HSE06 hybrid DFT gives Na₄GeSe₄·14H₂O (C2) a calculated E_gap of 3.43 eV.
HSE06 hybrid DFT predicts that NaZnPO₄ (P2₁/c) has a calculated E_gap of 5.87 eV.
Experiment gives In2S3 (I41/amd) a band gap of 1.96 eV. HSE06 hybrid DFT gives In2S3 (P21/m) a calculated E_gap of 2.32 eV.
r2SCAN+rVV10 gives Cs3TlPu2Cl9 (C2/m) a calculated E_gap of 0.00 eV.
HSE06 hybrid DFT predicts that NiCrTe₄ (C2/m) has a calculated E_gap of 0.00 eV.
HSE06 hybrid DFT predicts that Rb₄AmO₄ (C2/m) has a calculated E_gap of 0.00 eV.
HSE06 hybrid DFT gives CrAsS3 (Pnma) a calculated E_gap of 1.76 eV.
HSE06 hybrid DFT predicts that GaSnSe (R-3m) has a calculated E_gap of 0.00 eV.
HSE06 hybrid DFT predicts that kieserite-type MnSeO₄·H₂O has a calculated E_gap of 3.85 eV.
HSE06 hybrid DFT gives RbVF₄ (Cmmm) a calculated E_gap of 3.57 eV.
r2SCAN meta-GGA predicts that Ti3Nb2Si4 (P21/c) has a calculated E_gap of 0.00 eV.
HSE06 hybrid DFT predicts that RbCe₂Br₆ (C2/c) has a calculated E_gap of 0.95 eV.